1. Co2AsO4Cl (space group P21/m), Si dopant on an As site (SiAs), substitution level 1/4: vdW-DF-cx (remark: doubtful: it includes the strain energy of another functional's geometry) substitutional energy -4.84 eV
2. Sr2Bi2O5 (space group P21/m), Zr dopant on a Bi site (ZrBi) (site 1 of 2), substitution level 1/8: LDA (remark: doubtful: it includes the strain energy of another functional's geometry) substitutional energy -5.45 eV
3. AgCu2I4 (space group P-42m), Cd dopant on a Cu site (CdCu), substitution level 1/8: r2SCAN+D3(BJ)-ATM substitutional energy -1.42 eV
4. 6H-silicon carbide, Te dopant on a Si site (TeSi) (site 1 of 3), substitution level 1/24: HSE06 substitutional energy 7.99 eV
5. SrLa3Al8 (space group P3m1), Si dopant on an Al site (SiAl) (site 1 of 4), substitution level 1/24: PET-OMAD-S (machine-learned potential) substitutional energy -0.14 eV
6. LiNbO3-type ZnGeO3 (space group R3c), As substituting for Ge, 1 in 8: HSE06 (remark: doubtful: it includes the strain energy of another functional's geometry) substitutional energy 3.13 eV
7. V6SnGe (space group Pm-3), Si dopant on a Ge site (Si_Ge), substitution level 1/4: r²SCAN substitutional energy -0.47 eV
8. CaCu2Sb2O4Se2 (space group C2/m), Bi dopant on a Sb site (BiSb), substitution level 1/8: rVV10 substitutional energy 0.25 eV
9. Ag2CdSiS3Se (space group Cm), Sb substituting for Se, 1 in 4: HSE06 (remark: doubtful: it includes the strain energy of another functional's geometry) substitutional energy 1.98 eV
10. delafossite PdCoO2 (space group R-3m), Be substituting for Co, 1 in 7: LDA (remark: doubtful: it includes the strain energy of another functional's geometry) substitutional energy -2.51 eV
11. wurtzite zinc oxide (space group P63mc), Rh dopant on a Zn site (RhZn), substitution level 1/18: LDA (remark: doubtful: it includes the strain energy of another functional's geometry) substitutional energy 4.91 eV
12. Ba11Sr3 (space group C2/m), Ca dopant on a Sr site (CaSr) (12-fold site), substitution level 1/6: r2SCAN+SOC (remark: doubtful: it includes the strain energy of another functional's geometry) substitutional energy 0.02 eV
13. Ti5VC3N3 (space group Pm), Cl dopant on a N site (Cl_N) (next to 5 Ti and 1 V), substitution level 1/6: HSE06 substitutional energy 3.23 eV
14. IrPd3As8 (space group R-3), P dopant on an As site (PAs) (next to 1 As and 3 Pd), substitution level 1/16: HSE06 substitutional energy 0.03 eV
15. In6GaAs3Sb4 (space group P1), P substituting for As (next to 1 Ga and 3 In), 1 in 6: PET-OMat-S (machine-learned potential) substitutional energy 0.09 eV
16. ZrPd5Zn4 (space group P4/mmm), Al dopant on a Zn site (AlZn) (site 2 of 2), substitution level 1/16: r²SCAN substitutional energy -0.64 eV
17. FePt3 (space group P4/mmm), Mg substituting for Pt (site 2 of 2), 1 in 24: SevenNet-0 (machine-learned potential) substitutional energy -1.42 eV
18. BaAu2AlSn (space group Cmme), Ge dopant on a Sn site (GeSn), substitution level 1/6: r2SCAN+SOC (remark: doubtful: it includes the strain energy of another functional's geometry) substitutional energy 0.43 eV
19. Y2Rh3Au (space group R-3m), In dopant on an Au site (InAu), substitution level 1/4: HSE06 substitutional energy -0.30 eV
20. antiperovskite Rb3AuO (space group Pm-3m), Cl substituting for O, 1 in 7: HSE06 substitutional energy -1.32 eV
21. D019 WIr3 (space group P63/mmc), Cu dopant on an Ir site (CuIr), substitution level 1/18: r²SCAN substitutional energy 1.10 eV
22. RbVP2S7 (space group C2), Br dopant on a S site (Br_S) (site 2 of 4), substitution level 1/28: r2SCAN+D3(BJ) (remark: doubtful: it includes the strain energy of another functional's geometry) substitutional energy 0.51 eV
23. VRh3 (space group Pm-3m), Sb dopant on a Rh site (Sb_Rh), substitution level 1/24: r2SCAN+SOC substitutional energy 0.24 eV
24. Rh7Pd (space group Fm-3m), Ag substituting for Pd, 1 in 4: r²SCAN substitutional energy 0.86 eV